monoclinic (P21/c) Hf0.5Zr0.5O2 with S on 1.56% of the anion sites, stress-free, one quasi-random Hf16Zr16O63S cell; r2SCAN+rVV10; effective coordination number of S: 3.3; mean bond length of S: 2.469 Å